Computed values

ordered Mg<sub>0.25</sub>Cd<sub>0.75</sub>S (Amm2, #38) (-4.5% uniaxial strain along [001]) was studied in PET-OMat-S (machine-learned potential), where its cell volume per atom equals 25.1 Å³/atom.
Within DFT (PBEsol), ordered W<sub>0.5</sub>Mo<sub>0.5</sub> (Cmme, #67) is found to have a cell volume per atom of 15.5 Å³/atom.